First-principles data

| crystal | space group | system | theory | energy in PBEsol above the lower structure in its try's report [meV per atom] |
|---|---|---|---|---|
| TiNiGe | Pnma | compare: structure | PBEsol against the same structure | -5 |
| cubic BaTiO3 | Pm-3m | compare: structure | PBEsol against the same structure | 4 |
| ZrIr2 | Fd-3m | compare: structure | PBEsol against the same structure | 108 |
| NaLaTi<sub>2</sub>O<sub>6</sub> | No. 11 | compare: structure | PBEsol against the same structure | 27 |
| zinc-blende HgSe | - | compare: structure | PBEsol against the same structure | -18 |